Calculated properties

Crystal, Space group, Functional, Highest polar longitudinal frequency [cm-1]
Cu2HgSiTe2S2, "C2, No. 5", r²SCAN, 483
La3CoSiS7, P63, r²SCAN and HSE06, 571
AgCuScF6, "C2/c, No. 15", r²SCAN and HSE06, 599
AlMoO(PO4)2, "P4/ncc, No. 130", r²SCAN+U and HSE06, 1242
Y3In3HfSe8, "R-3m, No. 166", r²SCAN and r²SCAN+rVV10, 230
Ba5Au2O8, I4/mmm, r²SCAN, 571
FeGa2S4, I-42m, r²SCAN and HSE06, 399
AgRhSnS4, "Imma, No. 74", r²SCAN, 381